DFT results

| Crystal | Symmetry | Case | observed | Method | Computed E_gap [eV] |
|---|---|---|---|---|---|
| ordered Sn0.125Si0.875 | P3m1 | on the lattice of GeSi7 | - | GFN1-xTB (tight binding) | 0.00 |
| cubic diamond (C) | - | - | band gap = 5.5 eV (diamond, 300 K) | DFT-r2SCAN | 4.32 |
| 3C-SiC | F-43m | +1% biaxial strain in the (111) plane | unstrained SiC (cubic, F-43m): band gap = 2.42 eV | GW (G0W0 from PBE) | 2.06 |
| ordered Hf0.5Ti0.5Cl3 | P312 | at 3 GPa | - | vdW-DF-C09 | 0.00 |
| zinc-blende AlN | - | - | band gap = 5.34 eV (zinc blende, indirect) | GW (G0W0 from LDA) | 4.86 |
| Br5ClTl6 | C2/m | - | - | DFT-PBEsol | 1.59 |
| BaF2 | P-62m | - | BaF2 (Fm-3m): band gap = 10.6 eV | DFT-PBEsol | 6.36 |
| Ba2S6VZr | P-3m1 | - | - | optB86b-vdW | 0.00 |